Computed values

At the WC level, SiO₂ (silicon dioxide) [Cc, no. 9] (+1.5% shear strain between [010] and [001]) shows an energy relative to the unstrained cell of 0.228 meV/atom and a shear stress of 0.341 GPa.